Simulation summary

(110) surface of tungsten with a 2×1 superstructure of oxygen in threefold hollows at half-monolayer coverage, adsorbed product of the step H2S → SH* + H* (H2S dissociates at a bond to H), coverage 0.88 per nm² by r2SCAN on r2SCAN+rVV10 geometries (remark: the product may have lower forms) -> work function Φ of the adsorbate/substrate system 4.97 eV
bare Cu(111), intact adsorbed Hf(OtBu)4, coverage 0.67 per nm² by r2SCAN on r2SCAN+rVV10 geometries -> work function Φ of the adsorbate/substrate system 3.72 eV
pristine Al(111), intact adsorbed SiH3(NMe2), coverage 0.91 per nm² by r2SCAN on r2SCAN+rVV10 geometries -> work function Φ of the adsorbate/substrate system 3.14 eV
bare NiSi(010), in the setting Pnma, whose b is the shortest axis, intact adsorbed SF4, coverage 0.89 per nm² by r2SCAN on r2SCAN+rVV10 geometries (remark: the thin slab distorts; the surface is metastable, as it has a lower form; at best metastable, as a reacted form is lower) -> work function Φ of the adsorbate/substrate system 5.43 eV